How well do first-principles methods describe triclinic bikitaite (LiAlSi2O6·H2O)?

Density
- calculated, r2SCAN: 2.3 g/cm³
- experiment: 2.28 g/cm³ (bikitaite, calculated from X-ray cell)